Calculated properties

r2SCAN+rVV10 run on V2Pt2S3Se5 (P1), Sb substituting for V (next to 3 S and 3 Se), 1 in 4 finished: unit-cell edge length a = 3.605 Å, lattice parameter b = 6.048 Å, c lattice constant = 12.19 Å, avg. dopant–NN distance (6 neighbors) = 2.566 Å, relative variation of the volume per atom = 5.172 %
hybrid DFT (HSE06) run on RbCrSe2(11-20) (R-3m, No. 166), 3.8 Å film finished: magnetization M = 0.75 μB per atom
vdW-DF-C09 run on CrRh2Se4 (P-1, No. 2), neutral rhodium vacancy defect (Vac_Rh), 28-atom cell finished: DOS near EF (about ±0.4 eV) = 0.421 states/eV per atom, spin polarisation in the vicinity of the Fermi level = 2.78 %, total spin magnetic moment of the cell = 0.253 μB, largest atomic spin magnetic moment = 3.023 μB
hybrid DFT (HSE06) run on MgSeO4 (Pnma, No. 62) finished: computed largest Eg near the Fermi energy = 5.749 eV, computed energy of the lowest unoccupied state relative to the highest occupied state = 5.749 eV